{"compound": "Ba3SrZr2Nb2O12", "space_group": "R-3", "method": "DFT-HSE06", "calculated direct band gap [eV]": 2.20}
{"compound": "Rh2O3(III)-type In2O3", "method": "r²SCAN+rVV10", "formation energy [eV per atom]": -1.89, "expt.": "In2O3 (Ia-3): formation enthalpy = -930.9 kJ/mol, or -1.93 eV/atom (298 K)"}
{"compound": "ordered Ga0.5Al0.5Te", "space_group": "C2/c", "method": "DFT-r2SCAN", "mean atomic volume [A^3/atom]": 33.3}
{"compound": "Bi16O7SF32", "space_group": "P1", "method": "r²SCAN+rVV10", "mean atomic volume [A^3/atom]": 14.1}
{"compound": "Cu3Se2S", "space_group": "P6_3/mmc", "method": "r²SCAN+rVV10", "density [g/cc]": 5.73, "decomposition energy ΔE_d (compound minus competing phases) [meV per atom]": -3, "cohesive energy E_c [eV per atom]": 3.71, "D(E_F) [per eV per atom]": 0.30}
{"compound": "Al5As3S3", "space_group": "P3m1", "method": "r²SCAN+rVV10", "incompressibility [GPa]": 47}
{"compound": "CsScO2", "space_group": "P2_1/m", "method": "r²SCAN+rVV10", "density [g/cc]": 5.23, "cohesive energy E_c [eV per atom]": 5.58}
{"compound": "SiAs2Te4", "space_group": "R-3m", "method": "r²SCAN+D4", "formation energy [eV per atom]": 0.08}
{"compound": "MnNi5Ge3", "space_group": "P63/mcm", "system": "(10-10) surface, slab: large", "method": "RPBE", "ΔE_H (RPBE) [eV]": -0.33, "ΔE_S (RPBE) [eV]": -0.99, "DFT-RPBE ΔΔE_ads(H − S) [eV]": 0.66}
{"compound": "(H3O)PbFe5(HSO4)6(SO4)6", "space_group": "P1", "method": "r²SCAN+U+rVV10", "mean atomic volume [A^3/atom]": 12.3}
{"compound": "MgNb4O8", "space_group": "F-43m", "method": "DFT-r2SCAN", "net spin moment [Bohr magnetons per atom]": 0.00}
{"compound": "Gd16Ti15O45(BO3)", "space_group": "P1", "method": "r²SCAN+U", "largest atomic magnetic moment [Bohr magnetons]": 6.85, "volume magnetization μ_0M [T]": 1.19, "energy advantage of parallel spin alignment over the best alternative arrangement [meV per magnetic atom]": -23}